r²SCAN run on Ca₈CoNi₃ intermetallic (Pm) finished: calculated band gap = 0.00 eV
HISS run on Mo₅Ni₂ intermetallic (C2/m), under an applied pressure of 6 GPa finished: calculated band gap = 0.00 eV
PBEsol+D3(BJ) run on CH₆BF₄N₃ (R3m), under an applied pressure of 3 GPa finished: hole mass (harmonic mean over directions) = 2.671 m_e
PET-OMAD-S (machine-learned potential) run on ZrTaV₄ intermetallic (Cm) finished: volume = 15.2 Å³/atom
MACE-MPA-0 (machine-learned potential) run on NbTi₂Si₂C₅ (P3m1) finished: bulk modulus = 150 GPa
LDA run on Pd₈Ge (palladium germanide) (I4/mmm) finished: density of states within about 0.2 eV of the Fermi level = 1.087 states/eV per atom
HSE run on LiBa₄Bi₃O₁₂ (lithium barium bismuth oxide) (Im3̄m) finished: mean distance to the nearest neighbour = 2.248 Å, lattice constant a = 8.482 Å, mean distance from the Bi site to its 6 nearest neighbours = 2.081 Å
WC run on MnRuZnGa intermetallic (F4̄3m), noncoplanar tetrahedral spin state finished: net magnetic moment = 0.00 μB/atom